Computed values

TiMnFeAl (space group F-43m), Pb substituting for Al, 1 in 8
functional: r2SCAN
remark: doubtful
lattice parameter a: 6.090 angstrom
mean dopant-site bond length (CN = 8): 2.734 angstrom
volume change per atom: 2.711 %

L12 Pt3In, cadmium on the platinum site (Cd(Pt)), 1 out of 24
functional: r2SCAN
lattice parameter a: 4.025 angstrom
mean dopant-site bond length (CN = 12): 2.863 angstrom
volume change per atom: 0.816 %

ZrFe6P4 (space group P-6m2, no. 187)
functional: r2SCAN
lattice parameter a: 6.415 angstrom
lattice constant c: 3.470 angstrom

CrTi2Te4 (space group C2/m, no. 12)
functional: PBEsol
lattice parameter a: 14.09 angstrom
b-axis lattice constant: 3.754 angstrom
lattice constant c: 6.743 angstrom
crystallographic density Dx: 6.895 g/cm^3
⟨dNN⟩: 2.697 angstrom
∠(a, c) of the conventional cell: 117.3 deg